According to G0W0 from r²SCAN, NaAg<sub>3</sub>Ti<sub>2</sub>Se<sub>6</sub> (P31m) has a G0W0 electron lifetime at 15 eV above the CBM of 0.47 fs. At the G0W0 from r²SCAN level, AgAuO<sub>3</sub> (C2) shows a G0W0 electron lifetime at 15 eV above the CBM of 0.94 fs.